We ran HSE06 with spin-orbit coupling on CaSc2Se4 (P2/m, #10) and found that its excess of the least direct gap over the band gap by HSE06 with spin-orbit coupling is 0.00 eV and its narrowing of HSE06's band gap by spin-orbit coupling is 0.12 eV.
When Li4Pr2BeSiO8 (P-42m) is calculated with r²SCAN, the bulk modulus is 139 GPa.
When CsIr3O6 (P63/m) is calculated with r²SCAN, the shear modulus is 20 GPa and the Young's modulus is 53 GPa.
We ran HSE06 on CuHgBe2InTe5 (P1, #1) and found that its volume is 27.7 Å³ per atom.